{"formula": "B-tantalum pentoxide", "case": "Pd on the Ta site (Pd_Ta), in the growth that favours it most, with chemical potentials relative to the elements of -0.08 eV for Pd and -8.07 eV for Ta", "xc": "r²SCAN with HSE06 band edges", "remark": "not converged with the cell's size; not checked against measurements", "formation energy E_f of the defect with charge +2 for a Fermi level at the top of the valence band [eV]": 1.75}
{"formula": "thermal ALD of NiAl on Al-terminated NiAl(100) from Ni(iPr-dad)2, then Al(CH3)2Cl, then H2", "case": "doses: 10 Pa for 2 s then 100 Pa for 10 s then 100 Pa for 10 s, with 5 s purges, iPr-dad: 1,4-diisopropyl-1,4-diazabutadiene", "xc": "a mean-field microkinetic model on rev-vdW-DF2 (worse than guessing on published processes)", "remark": "this model missed its lab check; the model has no sink for the precursor's carbon, so any that stays limits growth; some by-products' volatility is assumed; saturation is unsure, as dense layers rebuild the surface; no growth of NiAl, with solid C favoured; that may be false, as this functional puts deposition too far uphill; the co-reactant alone keeps depositing its own metal", "net Al GPC at 300 °C [atoms/nm²]": 0.00, "net Ni GPC at 300 °C [atoms/nm²]": 0.00}
{"formula": "amorphous In-Ga oxide (In:Ga = 3:1)", "case": "O atom (bonded to 4 In; 2.84 Å from the defect) at interstitial H (charge -1; as a hydroxyl; nearest metals Ga at 2.4 Å, In at 2.6 Å, In at 2.7 Å, In at 2.8 Å and In at 2.9 Å)", "xc": "HSE06 on r²SCAN geometries", "remark": "such values missed their lab check; a learned potential made the glass; metals trap two of the electrons, and in HSE06 such forms are almost never as stable as charge +1; includes a lasting rearrangement of the glass", "C_Q(¹⁷O) [MHz]": 3.58}
{"formula": "amorphous In-Zn-O with In:Zn = 1:3", "case": "O atom (neighbours Zn at 1.95 Å (which has 4 O), In at 2.06 Å (5 O), In at 2.11 Å (6 O), Zn at 2.25 Å (4 O); 2.61 Å from the defect) at an O vacancy with one H 2.1 Å away (charge -1; as H on metal; the missing O was bonded to 2 In and 2 Zn; the metals nearest to the vacant site are Zn at 1.7 Å, In at 2.0 Å, Zn at 2.3 Å, In at 2.6 Å and Zn at 2.6 Å)", "xc": "r2SCAN meta-GGA", "remark": "not checked against measurements; a learned potential made the glass; it may ionize in a larger cell; metals trap two of the electrons, and in HSE06 such forms are almost never as stable as charge +1; without the cell's charged background, about 0.2 eV higher per unit of positive charge; with the core hole its sign may differ", "O 1s binding energy shift in the initial-state approximation, relative to the O mean in the pristine film [eV]": -0.05, "defect-induced initial-state shift in the O 1s binding energy of the same atom [eV]": -0.37}
{"formula": "hexagonal La2O3", "sg": "P-3m1", "case": "C on O's site, net spin 0 μB at charge +6 and 1 μB at charge +5, in a metastable form at charge +5", "xc": "DD-r²SCAN", "remark": "it has rearranged away from the named sites; one charge is never the lowest (negative U); an unsure charge correction; such values missed their lab check", "vertical emission energy for radiative capture of an electron by the defect in charge state +6 [eV]": 1.34, "vertical excitation energy from the defect level to the CBM, initial charge state +5 [eV]": 3.70}
{"formula": "gas-phase insertion Pt(CH3)3Cp + SiHCl → Pt(SiHClCH3)(CH3)2Cp", "xc": "PBE0-D3(BJ)//ωB97X-D3(BJ)", "remark": "the same calculation in ωB97M-V missed its lab check on activation energies", "activation enthalpy ΔH‡ at 298 K for the singlet pathway from isolated reactants [kJ mol⁻¹]": -3.5}
{"formula": "amorphous In-Ga-Zn oxide (In:Ga:Zn = 3:1:1)", "case": "O atom (bonded to 1 In, 1 Ga and 2 Zn; 2.93 Å from the defect) at an O vacancy with one H 4.0 Å away (charge -1; as H on metal; the missing O was bonded to 2 In and 2 Zn; the metals nearest to the vacant site are Ga at 1.6 Å, In at 1.6 Å, Zn at 2.1 Å, Ga at 3.2 Å and Zn at 3.4 Å)", "xc": "LAK on r²SCAN geometries", "remark": "such values missed their lab check; a learned potential made the glass; it may ionize in a larger cell; metals trap two of the electrons, and in HSE06 such forms are almost never as stable as charge +1; the sign means little, as η is near 1", "C_Q(¹⁷O) [MHz]": 2.42}
{"formula": "shorted capacitor of tetragonal (P4mm) BaTiO3 (001) on SrO-ended SrRuO3(001) and under TiN(001)", "case": "17 cation planes thick, ending in TiO2, cubic perovskite SrRuO3 and rock-salt TiN strained to fit the film, abrupt single-domain model, polarized away from the top interface, reached by spontaneous reversal from the opposite polarity, planes counted from the interface that the polarization points away from", "xc": "r²SCAN+rVV10", "remark": "not checked against measurements; the top electrode is strained by up to 6.1%", "average cation charge from Bader analysis in cation layer 13 [e]": 2.29, "average cation charge from Bader analysis in cation layer 14 [e]": 1.56, "average cation charge from Bader analysis in cation layer 15 [e]": 2.29, "average cation charge from Bader analysis in cation layer 16 [e]": 1.56, "average cation charge from Bader analysis in cation layer 17 [e]": 2.27}